DFT results

In2GaC [P2_1/c] by r2SCAN meta-GGA => plasma frequency along c 6.59 eV